* a-IZO (In:Zn = 62:38): r2SCAN+rVV10 (remark: a learned potential made the glass) density ρ 6.444 g/cm³, E-modulus 104 GPa, mean cation coordination number 5.05, mean bond length 2.106 angstrom, ΔE$_{form}$ -1.69 eV per atom
* a-B$_{26}$Al$_{8.7}$Zn$_{6.6}$O$_{58.7}$: r2SCAN+rVV10 (remark: a learned potential made the glass) density ρ 2.743 g/cm³, E-modulus 64.7 GPa, mean cation coordination number 3.63, mean bond length 1.612 angstrom, ΔE$_{form}$ -2.53 eV per atom
* a-Si$_{29.3}$B$_{12}$O$_{22.9}$N$_{35.8}$: r2SCAN with HSE06's shift (remark: a learned potential made the glass) theoretical Tauc gap 4.84 eV, refractive index at 633 nm 1.798
* a-Al$_{15}$Hf$_{13.8}$Ba$_{10.6}$O$_{60.6}$: r2SCAN+rVV10 (remark: a learned potential made the glass) density ρ 5.998 g/cm³, E-modulus 85.8 GPa, mean cation coordination number 5.73, mean bond length 2.257 angstrom, ΔE$_{form}$ -3.43 eV per atom
* a-La$_{21.8}$Si$_{15.2}$O$_{63}$: HSE06 (remark: a learned potential made the glass) theoretical band gap including tail states 5.45 eV
* a-Hf$_{12.8}$Zr$_{10.5}$Ta$_{8.6}$O$_{68.1}$: r2SCAN (remark: a learned potential made the glass) static relative permittivity 21.5
* amorphous silicon-tellurium (46 at.% Si and 54 at.% Te): r2SCAN (remark: a learned potential made the glass) static relative permittivity 11.6
* a-GaInTe$_3$: r2SCAN with HSE06's shift (remark: a learned potential made the glass; this method failed a lab check: Tauc gap, between like materials) theoretical Tauc gap 0.828 eV
* amorphous As39Sb28S33: r2SCAN (remark: a learned potential made the glass) static relative permittivity 18.2
* a-SiC$_{0.46}$N$_{0.127}$ (mass density 2.668 g cm⁻³): r2SCAN+rVV10 (remark: a learned potential made the glass) E-modulus 203 GPa, mean bond length 2.035 angstrom, ΔE$_{form}$ 0.0555 eV per atom, P -5.0 GPa
* a-ITZO (Sn:Zn:In = 58:35:7): r2SCAN (remark: a learned potential made the glass) static relative permittivity 14.8
* a-Si$_{0.736}$B$_{0.207}$C$_{0.057}$:H (13 at.% H, mass density 2.414 g cm⁻³): r2SCAN+rVV10 (remark: a learned potential made the glass) E-modulus 126 GPa, average coordination number 4.21, mean bond length 2.174 angstrom, ΔE$_{form}$ 0.292 eV per atom, P 3.0 GPa